Compound & Symmetry & Case & Theory & Remark & Result \\
\hline
NbSi2 & P6222 & Ir on Si's site, rich limits set by the pure elements or spontaneous vacancies, ignoring other compounds & optB86b-vdW on r²SCAN geometries & not checked against measurements & dissolution energy of Ir from bulk Ir (Nb-rich) 0.51 eV; dissolution energy of Ir from bulk Ir (Si-rich) 1.31 eV \\
nickel disilicide (NiSi2) & Fm-3m & substitutional La on the Si site & DFT (r2SCAN) & not checked against measurements & heat of solution of lanthanum (references: bulk La and bulk Si) 3.20 eV \\
RhAl & Pm-3m & Ge on Rh's site & PBEsol on r²SCAN geometries & not checked against measurements & heat of solution of germanium (references: bulk Ge and bulk Rh) 3.55 eV \\
MoC & P-6m2 & Zr on Mo's site & optB86b-vdW on r²SCAN geometries & not checked against measurements & heat of solution of zirconium (references: bulk Zr and bulk Mo) 0.75 eV \\
dititanium nitride (Ti2N) & P42/mnm & substitutional Cd on the N site & optB86b-vdW on r²SCAN geometries & not checked against measurements & heat of solution of cadmium (references: bulk Cd, N2) 9.53 eV \\
HfB2 & P6/mmm & Co on Hf's site, rich limits set by the pure elements or spontaneous vacancies, ignoring other compounds & optB86b-vdW on r²SCAN geometries & not checked against measurements; may not be converged with the cell's size & dissolution energy of Co from bulk Co (Hf-rich) 4.54 eV; dissolution energy of Co from bulk Co (B-rich) 1.42 eV \\
Ti2CN & I41/amd & Pd on N's site, an ordered alloy & optB86b-vdW on r²SCAN geometries & not checked against measurements & heat of solution of palladium (references: bulk Pd, N2) 6.47 eV \\
Ga atom dissolved interstitially in amorphous W36Si14N50 & - & seeded in the largest open-volume sites and relaxed, site-averaged & DFT (r2SCAN) & not checked against measurements; a learned potential made the glass; the glass settled further at some sites & E_sol vs. bulk Ga 0.59 eV \\
Al3 Ru2 & I4/mmm & substitutional Ga on the Ru site, Δμi ≤ 0 and vacancy E_f ≥ 0 as the only bounds on the rich limits, no limits from other compounds & PBEsol on r²SCAN geometries & not checked against measurements & dissolution energy of Ga from bulk Ga (Ru-rich) 1.61 eV; dissolution energy of Ga from bulk Ga (Al-rich) -0.06 eV \\
Ru1 Ti1 & Pm-3m & substitutional In on the Ti site & optB86b-vdW on r²SCAN geometries & not checked against measurements & heat of solution of indium (references: bulk In and bulk Ti) 1.32 eV \\
molybdenum phosphide (MoP) & P-6m2 & interstitial In & RPBE on r²SCAN geometries & not checked against measurements; it pushes an atom of P off its site & E_sol(In) vs. bulk In 7.59 eV \\
hafnium (Hf) & P63/mmc & C at a vacancy trap site, relative to the vacancy-free host, C adjacent to 6 Hf, CH4 as C source and H2 as by-product & RPBE on rescaled r²SCAN geometries & not checked against measurements; a site further from the vacancy may bind it more & solution energy without ZPE correction 1.87 eV; solution energy E_sol with r²SCAN ZPE 1.33 eV \\
divanadium nitride (V2N) & P-31m & substitutional Be on the N site, energetically preferred site among the inequivalent ones & PBEsol on r²SCAN geometries & not checked against measurements & heat of solution of beryllium (references: bulk Be, N2) 5.00 eV \\
tungsten mononitride (WN) & Pm-3m & interstitial S, ground-state site, kick-out geometry with S on the N site, S neighbors: 4 W and 8 N, matrix N shifted off-lattice, S source: H2S, by-product: H2 & r²SCAN+rVV10 on rescaled r²SCAN geometries & not checked against measurements; the lowest interstitial has a host atom off its site, which may take a high barrier to reach; in the undisturbed crystal it would dissolve less, bind to vacancies more strongly and perhaps move faster & solution energy without ZPE correction 2.84 eV; solution energy E_sol with r²SCAN ZPE 2.78 eV \\
Mo atom dissolved interstitially in amorphous Ta3N5 & - & charge state +3, EF at midgap, averaged over the lowest-energy site of each cell & DFT (r2SCAN) & not checked against measurements; a learned potential made the glass & E_sol vs. bulk Mo -1.84 eV; dissolution energy with respect to a free Mo atom -7.45 eV \\
molybdenum disilicide (MoSi2) & I4/mmm & substitutional Sc on the Mo site, Δμi ≤ 0 and vacancy E_f ≥ 0 as the only bounds on the rich limits, no limits from other compounds & PBEsol on r²SCAN geometries & not checked against measurements; may not be converged with the cell's size & dissolution energy of Sc from bulk Sc (Mo-rich) 1.59 eV; dissolution energy of Sc from bulk Sc (Si-rich) -0.21 eV \\